Simulation summary

With DFT-PBEsol, we obtain for Ga2AlN3 (P3m1) an a-axis lattice constant of 3.158 Å, a c of 15.37 Å, a mass density of 5.215 g/cm^3, a nearest-neighbor distance averaged over all atoms of 1.920 Å, a minimum first-shell distance around Ga of 1.934 Å and a first-shell Ga bond distance (max.) of 1.961 Å.
Calculations on ordered Hg₀.₄Mg₀.₆S₀.₈Se₀.₂ (R3m, No. 160) (under biaxial strain of -1% in the (0001) plane) with DFT-PBEsol yield an a-axis lattice constant of 4.075 Å, a c of 50.37 Å, a mass density of 4.686 g/cm^3, a nearest-neighbor distance averaged over all atoms of 2.486 Å, a minimum first-shell distance around Hg of 2.514 Å and a first-shell Hg bond distance (max.) of 2.607 Å.
Calculations on paratellurite (TeO₂) with DFT-PBEsol yield an a-axis lattice constant of 4.821 Å, a c of 7.447 Å, a mass density of 6.125 g/cm^3, a nearest-neighbor distance averaged over all atoms of 1.918 Å and a minimum distance from Te to any other atom of 1.918 Å. In the lab, TeO2 (P41212) shows a = 4.812, c = 7.616 Å (α (paratellurite), Guinier X-ray powder diffraction) and a density of 5.99 g/cm³ (paratellurite, 298 K).
Calculations on InGaO₃ (R3̄, No. 148) with DFT-PBE yield an a-axis lattice constant of 5.293 Å, a c of 14.27 Å, a mass density of 6.692 g/cm^3, a nearest-neighbor distance averaged over all atoms of 2.009 Å, a minimum first-shell distance around O of 1.980 Å and a first-shell O bond distance (max.) of 2.300 Å.
Calculations on ordered Si₀.₅Ge₀.₅ (P3m1, No. 156) (P = 1 GPa) with DFT-PBE yield an a-axis lattice constant of 3.945 Å, a c of 12.94 Å, a mass density of 3.836 g/cm^3, a nearest-neighbor distance averaged over all atoms of 2.398 Å, a minimum first-shell distance around Ge of 2.416 Å and a first-shell Ge bond distance (max.) of 2.490 Å.
Calculations on Lu₂GdFe₇Si₂ (P6₃/mmc, No. 194) with PBE+U yield an a-axis lattice constant of 5.130 Å and a c of 15.66 Å.
Calculations on KBiMnO4 (Pna21) with PBE+U yield an a-axis lattice constant of 9.250 Å, a lattice parameter b of 9.393 Å and a c of 6.023 Å.
Calculations on Zn₃SeTe₂ (P3m1, No. 156) (under biaxial strain of +2% in the (0001) plane) with DFT-r2SCAN yield an a-axis lattice constant of 4.298 Å, a c of 20.55 Å, a mass density of 5.357 g/cm^3, a nearest-neighbor distance averaged over all atoms of 2.577 Å, a minimum first-shell distance around Te of 2.640 Å and a first-shell Te bond distance (max.) of 2.653 Å.
Calculations on CrNbS4 (Cmmm) with DFT-PBEsol yield an a-axis lattice constant of 8.030 Å, a lattice parameter b of 8.150 Å, a c of 3.357 Å, a mass density of 4.129 g/cm^3, a nearest-neighbor distance averaged over all atoms of 2.328 Å and a minimum first-shell distance around Cr of 2.286 Å.
Calculations on Pb₂InNbO₆ (P4/mmm, No. 123) with DFT-PBE yield an a-axis lattice constant of 4.132 Å, a c of 8.339 Å, a mass density of 8.375 g/cm^3 and a nearest-neighbor distance averaged over all atoms of 2.174 Å.
With DFT-PBE, we obtain for ordered In₀.₇₅Ga₀.₂₅N (P3m1, No. 156) an a-axis lattice constant of 3.493 Å, a c of 11.37 Å, a mass density of 6.498 g/cm^3, a nearest-neighbor distance averaged over all atoms of 2.098 Å, a minimum first-shell distance around N of 1.952 Å and a first-shell N bond distance (max.) of 2.204 Å.
Calculations on CsCl-type LaZn (under biaxial strain of -2% in the (111) plane) with DFT-PBE yield an a-axis lattice constant of 3.726 Å, a mass density of 6.562 g/cm^3, a nearest-neighbor distance averaged over all atoms of 3.204 Å, a minimum first-shell distance around Zn of 3.204 Å, a first-shell Zn bond distance (max.) of 3.294 Å and a lattice strain Δd/d0 of the (111) planes of 1.123 %. In experiments on unstrained LaZn (B2, Pm-3m), a = 3.76 Å.